DFT results

1. MnMgSe<sub>2</sub> [P-4m2, No. 115], +2% biaxial strain in the (001) plane: AM05 electron effective mass 1.98 m_e
2. C<sub>6</sub>H<sub>6</sub>S<sub>6</sub> [P2<sub>1</sub>/c, No. 14], +0.8% uniaxial strain along [010]: HSE06+D3 electron effective mass 1.52 m_e
3. Ga4SiC4 [P63mc], -0.75% biaxial strain in the (0001) plane: r²SCAN electron effective mass 0.38 m_e
4. YS<sub>2</sub> [C2/m, No. 12]: TASK electron effective mass 0.45 m_e